When the reaction MoCl5 → MoCl4* + Cl* at a full inhibitor layer of bis(dimethylamino)dimethylsilane (bound by SiMe2(NMe2)2 + H* → SiC4H12N* + C2H7N; 1.7 per nm²) on amorphous HfO2 with 6.7 OH per nm² (1.19 nm² cell, gas at 10 Pa) is calculated with transition-state theory on rev-vdW-DF2//r2SCAN+rVV10 (remark: not checked against measurements; a higher saddle may lie on the way; an unconfirmed saddle; one patch of a glass that a learned potential made; with estimated vibrations), the Ea(from adsorbed state, 400 °C) in the Arrhenius rate law is 0.45 eV, the log10 of the surface reaction rate constant relative to the adsorbed state, k in s⁻¹, T = 400 °C is 7.8 and the log10 of the site-normalized forward reaction rate in s⁻¹ at 400 °C, treating the reaction as irreversible is -1.4.
We ran transition-state theory on optB88-vdW//r2SCAN+rVV10 on the reaction MoO2Cl2 → MoO2Cl* + Cl* at a full inhibitor layer of acetic acid (bound by AcOH → C2H3O2* + ½ H2; 6.8 per nm²), less one molecule per cell, on clean cobalt (0001) surface (A = 1.47 nm², P = 10 Pa) (remark: not checked against measurements; the inhibitors move aside, over an unknown barrier; with estimated vibrations) and found that its Ea(from adsorbed state, 400 °C) in the Arrhenius rate law is 0.27 eV, its log10 of the surface reaction rate constant relative to the adsorbed state, k in s⁻¹, T = 400 °C is 11.2, its log10 of the back-reaction rate constant in s⁻¹ at 400 °C is 10.9 and its log10 of the site-normalized forward reaction rate in s⁻¹ at 400 °C, treating the reaction as irreversible is 4.2.
We ran transition-state theory on r2SCAN+rVV10 on the reaction [C4H9S]* + Ru(tmm)(CO)3 → [C4H9S]Ru(tmm)(CO)2* + CO (Ru(tmm)(CO)3 = tricarbonyl(trimethylenemethane)ruthenium) at a full inhibitor layer of butanethiol (bound by BuSH + OH* → C4H9S* + H2O; 3.0 per nm²), less one molecule per cell, on hydroxylated (1̄11) surface of monoclinic ZrO₂, with 4.5 bridging OH groups per nm² (A = 1.33 nm², P = 10 Pa) (remark: not checked against measurements; an unconfirmed saddle; with estimated vibrations) and found that its Ea(from adsorbed state, 250 °C) in the Arrhenius rate law is 1.63 eV, its log10 of the first-order pre-exponential factor for reaction of the adsorbed species in s⁻¹ at 250 °C is 13.1, its log10 of the surface reaction rate constant relative to the adsorbed state, k in s⁻¹, T = 250 °C is -2.7, its log10 of the back-reaction rate constant in s⁻¹ at 250 °C is 5.4 and its log10 of the reaction probability at 250 °C is -11.8.
We ran transition-state theory on rev-vdW-DF2//r2SCAN+rVV10 on the reaction [C5H7O2]* + HfCp(NMe2)3 → NMe2* + [C5H7O2]Hf(C5H5)(NMe2)2 (HfCp(NMe2)3 = (cyclopentadienyl)tris(dimethylamido)hafnium) at a full inhibitor layer of acetylacetone (enol) (bound by Hacac + NH2* → C5H7O2* + NH3; 3.4 per nm²) on amorphous Si₃N₄ with surface densities of 4.3 NH₂ and 4.3 NH per nm² (A = 1.16 nm², P = 10 Pa) (remark: not checked against measurements; a structure isn't fully relaxed; from a constrained structure, not a true saddle; its edge-sharing tetrahedra may be unusually reactive; one patch of a glass that a learned potential made; other bonds change too; the slab has a lower form; with estimated vibrations) and found that its Ea(from adsorbed state, 250 °C) in the Arrhenius rate law is 5.37 eV, its log10 of the surface reaction rate constant relative to the adsorbed state, k in s⁻¹, T = 250 °C is -38.6 and its log10 of the reaction probability at 250 °C is -54.7.
When the reaction MoCl5 → MoCl4* + Cl* at a full inhibitor layer of acetylacetone (enol) (bound by Hacac → C5H7O2* + ½ H2; 2.7 per nm²), less one molecule per cell, on clean copper (111) surface (A = 1.48 nm², P = 10 Pa) is calculated with transition-state theory on r2SCAN+rVV10 (remark: not checked against measurements; an unconfirmed saddle; with estimated vibrations), the Ea(from adsorbed state, 400 °C) in the Arrhenius rate law is 0.38 eV, the log10 of the first-order pre-exponential factor for reaction of the adsorbed species in s⁻¹ at 400 °C is 13.2, the log10 of the surface reaction rate constant relative to the adsorbed state, k in s⁻¹, T = 400 °C is 10.3, the log10 of the back-reaction rate constant in s⁻¹ at 400 °C is 10.7 and the log10 of the site-normalized forward reaction rate in s⁻¹ at 400 °C, treating the reaction as irreversible is 4.1.
We ran transition-state theory on optB88-vdW//r2SCAN+rVV10 on the reaction Ru(CO)3(tmm·H)* + H2 → Ru(CO)2(tmm·H)(H2)* + CO on O-bound Ru(CO)₃(TMM·H) complex from the reaction of Ru(TMM)(CO)₃ (TMM = trimethylenemethane) with surface O-H on amorphous Al₂O₃ having 7.2 OH per nm² (A = 1.11 nm², P = 10 Pa) (remark: not checked against measurements; a higher saddle may lie on the way; a lower path may exist; one patch of a glass that a learned potential made; the ligand could probably leave far faster unaided; the precursor's own reaction is doubtful; the saddle covers only part of the step; the saddle may be that of another motion; the slab has a lower form; with estimated vibrations) and found that its Ea(from adsorbed state, 250 °C) in the Arrhenius rate law is 1.38 eV, its log10 of the surface reaction rate constant relative to the adsorbed state, k in s⁻¹, T = 250 °C is 1.1, its log10 of the back-reaction rate constant in s⁻¹ at 250 °C is 11.0 and its log10 of the reaction probability at 250 °C is -11.7.
We ran transition-state theory on rev-vdW-DF2//r2SCAN+rVV10 on the reaction HfCp(NMe2)3 → C11H22HfN3* + H* (by C-H scission; HfCp(NMe2)3 = (cyclopentadienyl)tris(dimethylamido)hafnium) at a full inhibitor layer of butanal (bound by butanal → C4H7O* + ½ H2; 4.0 per nm²), less one molecule per cell, on clean tungsten (110) surface (A = 1.48 nm², P = 10 Pa) (remark: not checked against measurements; with estimated vibrations) and found that its Ea(from adsorbed state, 250 °C) in the Arrhenius rate law is 0.37 eV, its log10 of the surface reaction rate constant relative to the adsorbed state, k in s⁻¹, T = 250 °C is 4.6 and its log10 of the reaction probability at 250 °C is -7.7.
When the reaction Mo(MeCp)(CO)2(NO) → O* + C8H7MoNO2* (Mo(MeCp)(CO)2(NO) = dicarbonyl(methylcyclopentadienyl)(nitrosyl)molybdenum) at a full inhibitor layer of bis(dimethylamino)dimethylsilane (bound by SiMe2(NMe2)2 → SiC4H12N* + C2H6N*; 1.1 per nm²) on pristine (100) surface of TiN (A = 1.78 nm², P = 10 Pa) is calculated with transition-state theory on optB88-vdW//r2SCAN+rVV10 (remark: not checked against measurements; from a constrained structure, not a true saddle; its electronic state is in doubt; the rate leaves out the wait in a deeper state, so may be far too fast; the top may be a constrained point on the way into the layer; with estimated vibrations), the Ea(from adsorbed state, 250 °C) in the Arrhenius rate law is 1.14 eV, the log10 of the surface reaction rate constant relative to the adsorbed state, k in s⁻¹, T = 250 °C is 2.5, the log10 of the back-reaction rate constant in s⁻¹ at 250 °C is -10.8 and the log10 of the reaction probability at 250 °C is -4.8.
When the reaction O-H* + Ru(EtCp)(dmpd) → O-Ru(EtCp)* + Hdmpd (Ru(EtCp)(dmpd) = (2,4-dimethylpentadienyl)(ethylcyclopentadienyl)ruthenium) at a full inhibitor layer of acetic acid (bound by AcOH + OH* → C2H3O2* + H2O; 3.4 per nm²), less one molecule per cell, on amorphous SiO2 with 4.1 OH per nm² (1.45 nm² cell, gas at 10 Pa) is calculated with transition-state theory on optB88-vdW//r2SCAN+rVV10 (remark: not checked against measurements; one patch of a glass that a learned potential made; the slab has a lower form; with estimated vibrations), the Ea(from adsorbed state, 250 °C) in the Arrhenius rate law is 1.26 eV, the log10 of the surface reaction rate constant relative to the adsorbed state, k in s⁻¹, T = 250 °C is 1.4, the log10 of the back-reaction rate constant in s⁻¹ at 250 °C is 4.0, the −kB d ln k_des/d(1/T) of the gaseous product at 250 °C is 1.35 eV, the log10(k_des/s⁻¹) of the gaseous product at 250 °C is 6.6 and the log10 of the reaction probability at 250 °C is -8.4.
When the reaction C6H6N* + H2 → aniline + H* at a full inhibitor layer of aniline (bound by aniline + OH* → C6H6N* + H2O; 3.9 per nm²) on non-crystalline Ta₂O₅ with 4.7 surface OH groups per square nanometer (A = 1.27 nm², P = 10 Pa) is calculated with transition-state theory on HSE06-D3(BJ)//r2SCAN+rVV10 (remark: r2SCAN+rVV10 missed its lab check on layers' densities and losses; one patch of a glass that a learned potential made; the slab has a lower form), the Ea(from adsorbed state, 250 °C) in the Arrhenius rate law is 1.28 eV, the log10 of the surface reaction rate constant relative to the adsorbed state, k in s⁻¹, T = 250 °C is -0.9, the log10 of the back-reaction rate constant in s⁻¹ at 250 °C is 8.8, the −kB d ln k_des/d(1/T) of the gaseous product at 250 °C is 0.75 eV, the log10(k_des/s⁻¹) of the gaseous product at 250 °C is 11.0 and the log10 of the reaction probability at 250 °C is -15.1.
When the reaction RuCp2 → C10H9Ru* + H* (by C-H scission; RuCp2 = bis(cyclopentadienyl)ruthenium) at a full inhibitor layer of butylphosphonic acid (bound by BuPO3H2 → PC4H10O3* + ½ H2; 5.7 per nm²) on bare Ru(0001) (1.57 nm² cell, gas at 10 Pa) is calculated with transition-state theory on rev-vdW-DF2//r2SCAN+rVV10 (remark: not checked against measurements; a structure isn't fully relaxed; an inhibitor lifts off the surface, over an unknown barrier; from a constrained structure, not a true saddle; includes a rearrangement of the surface; the inhibitors move aside, over an unknown barrier; the reference layer relaxed to a lower form; with estimated vibrations), the Ea(from adsorbed state, 250 °C) in the Arrhenius rate law is 4.90 eV, the log10 of the surface reaction rate constant relative to the adsorbed state, k in s⁻¹, T = 250 °C is -35.1 and the log10 of the reaction probability at 250 °C is -46.7.
When the reaction Hf(NMe2)4 → C8H23HfN4* + H* (by C-H scission; Hf(NMe2)4 = tetrakis(dimethylamido)hafnium) at a full inhibitor layer of butanal (bound by butanal → C4H7O* + H*; 3.8 per nm²) on bare C54-phase TiSi₂(001) (A = 1.57 nm², P = 10 Pa) is calculated with transition-state theory on optB88-vdW//r2SCAN+rVV10 (remark: not checked against measurements; an unconfirmed saddle; the inhibitors move aside, over an unknown barrier; the slab has a lower form; with estimated vibrations), the Ea(from adsorbed state, 250 °C) in the Arrhenius rate law is 1.00 eV, the log10 of the surface reaction rate constant relative to the adsorbed state, k in s⁻¹, T = 250 °C is -1.5 and the log10 of the reaction probability at 250 °C is -9.2.
We ran transition-state theory on rev-vdW-DF2//r2SCAN+rVV10 on the reaction O-H* + HfCl4 → O-HfCl3* + HCl at a full inhibitor layer of acetylacetone (enol) (bound by Hacac + OH* → C5H7O2* + H2O; 2.5 per nm²), less one molecule per cell, on non-crystalline RuO₂ skin on Ru(0001) carrying 3.8 OH groups per nm² (native oxide of ruthenium, modelled) (A = 1.57 nm², P = 10 Pa) (remark: not checked against measurements; an unconfirmed saddle; its electronic state is in doubt; one patch of a glass that a learned potential made; with estimated vibrations) and found that its Ea(from adsorbed state, 250 °C) in the Arrhenius rate law is 0.13 eV, its log10 of the surface reaction rate constant relative to the adsorbed state, k in s⁻¹, T = 250 °C is 11.9 and its log10 of the reaction probability at 250 °C is 0.0.
We ran transition-state theory on rev-vdW-DF2//r2SCAN+rVV10 on the reaction Mo(NMe2)4 → C8H23MoN4* + H* (by C-H scission; Mo(NMe2)4 = tetrakis(dimethylamido)molybdenum) at a full inhibitor layer of butanethiol (bound by BuSH → C4H9S* + ½ H2; 5.9 per nm²), less one molecule per cell, on clean molybdenum (110) surface (A = 1.54 nm², P = 10 Pa) (remark: not checked against measurements; a higher saddle may lie on the way; an unconfirmed saddle; its electronic state is in doubt; with estimated vibrations) and found that its Ea(from adsorbed state, 250 °C) in the Arrhenius rate law is 3.51 eV and its log10 of the surface reaction rate constant relative to the adsorbed state, k in s⁻¹, T = 250 °C is -24.4.